Simulation summary

Crystal  Theory  r(Ti···Cl) of the scissile bond in the transition structure [Å]  TS imaginary mode frequency with a frozen slab (absolute value) [cm-1]  q_ads(TS), net Bader charge [e]  Zero-point energy correction to the forward activation energy [eV]
the reaction Ti(NH3)CpCl2* → Ti(NH3)CpCl* + Cl* on N/Ti-terminated TiN(100)  rev-vdW-DF2  3.19  93  -0.33  -0.02